Calculated properties

- TaC (110) (F-43m), 15.3 Å slab: LDA (remark: doubtful: it includes the strain energy of another functional's geometry) surface energy 2.58 J/m2; vs measured: TaC (phase not stated): mean surface energy = 1.29 J/m² (1373 K)
- Na₃SbS₄ (001) (I-43m), 14.2 Å slab: PBEsol ionization energy 6.15 eV
- Ge₅SiAsP₅ (Cm), ultrathin sheet, layer count 2: PBE+D3(BJ) mean distance to the nearest neighbour 2.344 Å, height between the outermost atoms 11.19 Å, mean spacing of the layers 6.220 Å
- Ge₃Si₄ (Cm), Va_Si⁰ (site 5 of 8), 42-atom cell, Si-rich growth conditions: MACE-MPA-0 (machine-learned potential) formation energy 2.77 eV
- ordered Hf₀.₂₅Ti₀.₇₅N (010) (C2/m), 7.6 Å slab: r²SCAN work function 3.03 eV
- Ga₇As₂P₂Sb₃ (P1): PET-OMAD-S (machine-learned potential) shear modulus (Hill average) 35.18 GPa, Young's modulus (Hill average) 88.32 GPa, highest zone-centre vibration of the computed cell 343.6 cm⁻¹, energy of mixing from Ga7As4Sb3 and Ga7P4Sb3 in the R3 structure 0.828 meV/atom, Poisson's ratio (Hill average) 0.255, Vickers hardness (empirical estimate) 5.312 GPa
- KFeSe2 (C2/c): PBEsol largest spin moment on one atom 2.692 μB; vs measured: ordered moment = 3 μB (for Fe, moment perpendicular to chain)
- stishovite (SiO₂), (001) slab, 5.4 Å slab: revPBE electron affinity 3.47 eV; vs measured: SiO2 (phase not stated): electron affinity = 0.9 eV